Simulation summary

| crystal | case | theory | remark | core-level Co 2p3/2 binding energy (from the Fermi level, calibrated to one measured line) [eV] |
|---|---|---|---|---|
| clean Co(0001) surface | surface Co atom (bonded to 9 Co, and to Cl of the adsorbate; 0.1 Å above the adsorbate-free surface's top heavy atom; one of 6 alike) beside reacted AlMeCl2 (split into CH3Al (on Co) and 2 × Cl (on Co)), surface concentration Γ = 1.19 nm⁻² | PBEsol ΔSCF on r²SCAN+rVV10 geometries | its lab check passed, but had no case like this; its calibration, in a metal, may not carry over; other products may be lower; about the mean of a spin-split line | 778.13 |
| clean Mo(110) surface | Co atom (bonded to 3 C and N, and to 3 Mo of the surface) of intact adsorbed Co(CO)3(NO), surface concentration Γ = 0.89 nm⁻² | RPBE ΔSCF on r²SCAN+rVV10 geometries | its lab check passed, but had no case like this; its calibration, in a metal, may not carry over; less sure for a transition metal in a compound | 779.26 |
| clean CoSi₂(111) with the surface stacking sequence Si/Co/Si | surface Co atom (bonded to 7 Si, and to Sn of the adsorbate; 0.5 Å below the adsorbate-free surface's top heavy atom) beside reacted SnCl4 (split into Cl2Sn (on Co and Si) and 2 × Cl (on Co and Si)), surface concentration Γ = 0.91 nm⁻² | PBEsol ΔSCF on r²SCAN+rVV10 geometries | its lab check passed, but had no case like this; its calibration, in a metal, may not carry over; other products may be lower | 778.80 |